DFT-r2SCAN run on copper (Fm-3m), N-O interstitial pair, cell with 108 lattice sites, solute–solute distance 3.71 Å, 1 bridging host atom, N 6-fold and O 6-fold coordinated to Cu (remark: not checked against measurements) finished: binding energy (positive for attraction) = 0.079 eV
r2SCAN+rVV10 run on one Sr atom on free-standing monolayer h-BN with a four-atom hole (one B and its three neighbours) (remark: this method missed its lab check) finished: E_bind at the most favourable binding site, free-atom reference, positive when bound = 1.31 eV, E_TS − E_free atom for penetration through the sheet = 0.19 eV, energy at the most stable site relative to bulk Sr = 0.66 eV, transition-state energy for passing through the sheet, relative to bulk Sr = 2.17 eV, most favorable site energy, adatom on the perfect sheet as reference = -1.09 eV, transition-state energy of through-layer migration, adatom on the pristine layer as reference = 0.42 eV
r2SCAN+rVV10 run on single Mg atom on freestanding monolayer h-BN with a tetravacancy (one B and its three nearest neighbours missing) (remark: this method missed its lab check) finished: E_bind at the most favourable binding site, free-atom reference, positive when bound = 0.24 eV, E_TS − E_free atom for penetration through the sheet = 0.25 eV, energy at the most stable site relative to bulk Mg = 1.57 eV, transition-state energy for passing through the sheet, relative to bulk Mg = 2.06 eV, most favorable site energy, adatom on the perfect sheet as reference = -0.10 eV, transition-state energy of through-layer migration, adatom on the pristine layer as reference = 0.39 eV
RPBE on r2SCAN+rVV10 geometries run on one Rh atom on free-standing monolayer 1T-ZrS2 with two S vacancies, one in each face and as close as they can be (remark: the same calculation in r2SCAN+rVV10 missed its lab check; the empty opening is metastable) finished: E_bind at the most favourable binding site, free-atom reference, positive when bound = 5.18 eV, E_TS − E_free atom for penetration through the sheet = -4.16 eV, most favorable site energy, adatom on the perfect sheet as reference = -1.21 eV, transition-state energy of through-layer migration, adatom on the pristine layer as reference = -0.19 eV
HSE06+rVV10 on r2SCAN+rVV10 geometries run on Ti adatom on free-standing single-layer 1H-MoS2 under 4% biaxial tensile strain, with one S vacancy in the top face and one in the bottom face as close as possible (remark: the same calculation in r2SCAN+rVV10 missed its lab check) finished: E_bind at the most favourable binding site, free-atom reference, positive when bound = 5.51 eV, E_TS − E_free atom for penetration through the sheet = -3.78 eV, most favorable site energy, adatom on the perfect sheet as reference = -2.38 eV, transition-state energy of through-layer migration, adatom on the pristine layer as reference = -0.65 eV
rev-vdW-DF2 on r2SCAN+rVV10 geometries run on single Ag atom on unsupported pristine trigonal-prismatic (1H) monolayer MoS2 at 4% equibiaxial tensile strain (remark: the same calculation in r2SCAN+rVV10 missed its lab check) finished: E_bind at the most favourable binding site, free-atom reference, positive when bound = 0.73 eV, E_TS − E_free atom for penetration through the sheet = 2.69 eV
HSE06+rVV10 on r2SCAN+rVV10 geometries run on Ru adatom on free-standing single-layer 1H-MoS2 under 6% biaxial tensile strain, with one S vacancy in the top face and one in the bottom face as close as possible (remark: the same calculation in r2SCAN+rVV10 missed its lab check) finished: E_bind at the most favourable binding site, free-atom reference, positive when bound = 6.53 eV, E_TS − E_free atom for penetration through the sheet = -6.14 eV, most favorable site energy, adatom on the perfect sheet as reference = -3.51 eV, transition-state energy of through-layer migration, adatom on the pristine layer as reference = -3.12 eV
RPBE on r2SCAN+rVV10 geometries run on free-standing defect-free graphene with one Cu adatom, at 4% biaxial tensile strain (remark: the same calculation in r2SCAN+rVV10 missed its lab check) finished: E_bind at the most favourable binding site, free-atom reference, positive when bound = 0.04 eV, E_TS − E_free atom for penetration through the sheet = 7.32 eV
r2SCAN+rVV10 run on isolated Pd atom on a suspended pristine 1T-PtS2 monolayer (remark: this method missed its lab check) finished: E_bind at the most favourable binding site, free-atom reference, positive when bound = 2.71 eV, E_TS − E_free atom for penetration through the sheet = 0.81 eV, energy at the most stable site relative to bulk Pd = 1.73 eV, transition-state energy for passing through the sheet, relative to bulk Pd = 5.25 eV
RPBE on rescaled r2SCAN geometries run on aluminum (Fm-3m), B-N interstitial pair, 108-site cell, pair separation 4.38 Å, no common host neighbours, B with 6 and N with 4 Al neighbours (remark: not checked against measurements; takes r2SCAN's k-mesh correction, which is too large for this functional) finished: binding energy (positive for attraction) = -0.042 eV
rev-vdW-DF2 on r2SCAN+rVV10 geometries run on one C atom on free-standing graphene with a six-atom hole (one ring) whose 6 rim atoms are replaced by N (remark: barely checked against measurements) finished: atomic binding energy at the strongest binding site (free-atom reference, exothermic positive) = 4.42 eV
r2SCAN+rVV10 run on one Au atom on free-standing monolayer 1H-MoS2 with one S vacancy in the top face, under 2% biaxial tensile strain (remark: this method missed its lab check) finished: E_bind at the most favourable binding site, free-atom reference, positive when bound = 3.55 eV, E_TS − E_free atom for penetration through the sheet = 1.74 eV, energy at the most stable site relative to bulk Au = 0.27 eV, transition-state energy for passing through the sheet, relative to bulk Au = 5.55 eV, most favorable site energy, adatom on the perfect sheet as reference = -2.49 eV, transition-state energy of through-layer migration, adatom on the pristine layer as reference = 2.79 eV
HSE06+rVV10 on r2SCAN+rVV10 geometries run on isolated Al atom on a suspended pristine 1T-HfS2 monolayer (remark: the same calculation in r2SCAN+rVV10 missed its lab check) finished: E_bind at the most favourable binding site, free-atom reference, positive when bound = 2.36 eV
rev-vdW-DF2 on r2SCAN+rVV10 geometries run on one Mg atom on substrate-free monolayer 1H-WSe2 with one vacant W site (remark: the same calculation in r2SCAN+rVV10 missed its lab check) finished: E_bind at the most favourable binding site, free-atom reference, positive when bound = 4.09 eV, most favorable site energy, adatom on the perfect sheet as reference = -3.84 eV
HSE06+rVV10 on r2SCAN+rVV10 geometries run on one Nb atom on free-standing pristine graphene (remark: the same calculation in r2SCAN+rVV10 missed its lab check) finished: E_bind at the most favourable binding site, free-atom reference, positive when bound = 1.20 eV, E_TS − E_free atom for penetration through the sheet = 6.01 eV
RPBE on r2SCAN+rVV10 geometries run on Ni adatom on free-standing single-layer 1H-MoS2 under 4% biaxial tensile strain, with one S vacancy in the top face and one in the bottom face as close as possible (remark: the same calculation in r2SCAN+rVV10 missed its lab check) finished: E_bind at the most favourable binding site, free-atom reference, positive when bound = 3.70 eV, E_TS − E_free atom for penetration through the sheet = -3.02 eV, most favorable site energy, adatom on the perfect sheet as reference = -0.88 eV, transition-state energy of through-layer migration, adatom on the pristine layer as reference = -0.21 eV
HSE06+rVV10 on r2SCAN+rVV10 geometries run on one Au atom on free-standing graphene with a single C vacancy, at 6% biaxial tension (remark: the same calculation in r2SCAN+rVV10 missed its lab check) finished: E_bind at the most favourable binding site, free-atom reference, positive when bound = 3.90 eV, E_TS − E_free atom for penetration through the sheet = -3.49 eV, most favorable site energy, adatom on the perfect sheet as reference = -3.46 eV, transition-state energy of through-layer migration, adatom on the pristine layer as reference = -3.05 eV
rev-vdW-DF2 on r2SCAN+rVV10 geometries run on one Cr atom on free-standing monolayer 1H-MoSe2 with O in place of one Se of the upper face (remark: the same calculation in r2SCAN+rVV10 missed its lab check) finished: E_bind at the most favourable binding site, free-atom reference, positive when bound = 1.43 eV, E_TS − E_free atom for penetration through the sheet = 0.01 eV, most favorable site energy, adatom on the perfect sheet as reference = -0.29 eV, transition-state energy of through-layer migration, adatom on the pristine layer as reference = 1.15 eV
rev-vdW-DF2 on r2SCAN+rVV10 geometries run on one Cu atom on free-standing monolayer 1H-MoSe2 with a vacancy of one Mo and three of its Se neighbours (cut from the upper face) (remark: the same calculation in r2SCAN+rVV10 missed its lab check) finished: E_bind at the most favourable binding site, free-atom reference, positive when bound = 3.53 eV, E_TS − E_free atom for penetration through the sheet = -3.46 eV, most favorable site energy, adatom on the perfect sheet as reference = -2.30 eV, transition-state energy of through-layer migration, adatom on the pristine layer as reference = -2.24 eV
RPBE on r2SCAN+rVV10 geometries run on lone Ga atom on a substrate-free pristine 1H-WS2 single layer (remark: the same calculation in r2SCAN+rVV10 missed its lab check) finished: E_bind at the most favourable binding site, free-atom reference, positive when bound = 0.30 eV, E_TS − E_free atom for penetration through the sheet = 5.76 eV
HSE06+rVV10 on r2SCAN+rVV10 geometries run on isolated Mo atom on a suspended pristine 1T-PtSe2 monolayer (remark: the same calculation in r2SCAN+rVV10 missed its lab check; may not be converged) finished: E_bind at the most favourable binding site, free-atom reference, positive when bound = 3.55 eV, E_TS − E_free atom for penetration through the sheet = -1.47 eV
HSE06+rVV10 on r2SCAN+rVV10 geometries run on one Ta atom on free-standing monolayer 1T-TiS2 with two S vacancies, one in each face and as close as they can be (remark: the same calculation in r2SCAN+rVV10 missed its lab check; includes a lasting relaxation of the sheet; the empty opening is metastable; a lower state that displaces an atom of the sheet isn't counted) finished: E_bind at the most favourable binding site, free-atom reference, positive when bound = 7.05 eV, most favorable site energy, adatom on the perfect sheet as reference = -0.92 eV
RPBE on r2SCAN+rVV10 geometries run on one Cu atom on free-standing monolayer 1H-MoS2 with a vacancy of one Mo and all its six S neighbours (remark: the same calculation in r2SCAN+rVV10 missed its lab check; the empty opening is metastable) finished: E_bind at the most favourable binding site, free-atom reference, positive when bound = 4.23 eV, most favorable site energy, adatom on the perfect sheet as reference = -3.45 eV
r2SCAN+rVV10 run on one Mn atom on a perfect hexagonal SiO2 bilayer sheet without a substrate (remark: this method missed its lab check) finished: E_bind at the most favourable binding site, free-atom reference, positive when bound = 0.13 eV, E_TS − E_free atom for penetration through the sheet = 0.79 eV, energy at the most stable site relative to bulk Mn = 3.32 eV, transition-state energy for passing through the sheet, relative to bulk Mn = 4.24 eV
RPBE on r2SCAN+rVV10 geometries run on Sn single atom + 2 V_S (adjacent, both top layer) in free-standing 1H-MoS2 monolayer (remark: the same calculation in r2SCAN+rVV10 missed its lab check) finished: E_bind at the most favourable binding site, free-atom reference, positive when bound = 2.50 eV, E_TS − E_free atom for penetration through the sheet = 2.54 eV, most favorable site energy, adatom on the perfect sheet as reference = -1.87 eV, transition-state energy of through-layer migration, adatom on the pristine layer as reference = 3.18 eV
RPBE on r2SCAN+rVV10 geometries run on single In adatom on freestanding graphene with one C vacancy, lattice expanded 6% in both in-plane directions (remark: the same calculation in r2SCAN+rVV10 missed its lab check) finished: E_bind at the most favourable binding site, free-atom reference, positive when bound = 2.80 eV, E_TS − E_free atom for penetration through the sheet = -2.12 eV
HSE06+rVV10 on r2SCAN+rVV10 geometries run on one Fe atom on free-standing monolayer 1H-WSe2 with one Se vacancy in the upper face (remark: the same calculation in r2SCAN+rVV10 missed its lab check) finished: E_bind at the most favourable binding site, free-atom reference, positive when bound = 3.28 eV, E_TS − E_free atom for penetration through the sheet = 0.14 eV, most favorable site energy, adatom on the perfect sheet as reference = -2.93 eV, transition-state energy of through-layer migration, adatom on the pristine layer as reference = 0.49 eV
HSE06+rVV10 on r2SCAN+rVV10 geometries run on Sb single atom + V_S(top) in free-standing 1T-SnS2 monolayer (remark: the same calculation in r2SCAN+rVV10 missed its lab check) finished: E_bind at the most favourable binding site, free-atom reference, positive when bound = 2.57 eV, E_TS − E_free atom for penetration through the sheet = -0.29 eV, most favorable site energy, adatom on the perfect sheet as reference = -1.88 eV, transition-state energy of through-layer migration, adatom on the pristine layer as reference = 0.40 eV
r2SCAN+rVV10 run on one Mg atom on free-standing monolayer GaS with one S vacancy in the upper face (remark: this method missed its lab check; a lower state that displaces an atom of the sheet isn't counted) finished: E_bind at the most favourable binding site, free-atom reference, positive when bound = 1.05 eV, energy at the most stable site relative to bulk Mg = 0.76 eV, most favorable site energy, adatom on the perfect sheet as reference = -0.92 eV
r2SCAN+rVV10 run on single Zr adatom on free-standing monolayer h-BN with an H-terminated six-atom ring vacancy (6 rim atoms, one H each) (remark: this method missed its lab check) finished: E_bind at the most favourable binding site, free-atom reference, positive when bound = 1.25 eV, E_TS − E_free atom for penetration through the sheet = -0.99 eV, energy at the most stable site relative to bulk Zr = 4.70 eV, transition-state energy for passing through the sheet, relative to bulk Zr = 4.97 eV, most favorable site energy, adatom on the perfect sheet as reference = -0.24 eV, transition-state energy of through-layer migration, adatom on the pristine layer as reference = 0.03 eV
rev-vdW-DF2 on r2SCAN+rVV10 geometries run on single Co atom on Se-deficient freestanding monolayer 1T-HfSe2, with a closest pair of Se atoms removed from the top and bottom surfaces (remark: the same calculation in r2SCAN+rVV10 missed its lab check; may not be converged; the empty opening is metastable) finished: E_bind at the most favourable binding site, free-atom reference, positive when bound = 5.25 eV, E_TS − E_free atom for penetration through the sheet = -3.96 eV, most favorable site energy, adatom on the perfect sheet as reference = -1.62 eV, transition-state energy of through-layer migration, adatom on the pristine layer as reference = -0.33 eV
r2SCAN+rVV10 run on single-atom Cr on a suspended graphene sheet with a 4O-substituted divacancy rim (remark: this method missed its lab check) finished: E_bind at the most favourable binding site, free-atom reference, positive when bound = 1.54 eV, energy at the most stable site relative to bulk Cr = 2.21 eV, most favorable site energy, adatom on the perfect sheet as reference = -1.12 eV